Simulation summary

When TlRhSe2 (R-3m, No. 166) is calculated with DFT (PBEsol) (remark: doubtful), the c-axis lattice parameter is 20.99 angstrom.
When Sc5PSe4 (I4/m, No. 87) (+1.6% axial strain in the [100] direction) is calculated with DFT (r2SCAN), the c-axis lattice parameter is 5.417 angstrom, the density is 4.647 g/cm3, the mean nearest-neighbour distance is 2.620 angstrom, the minimum first-shell distance around Sc is 2.523 angstrom, the first-shell Sc bond distance (max.) is 2.963 angstrom and the average lateral strain is -0.316 %.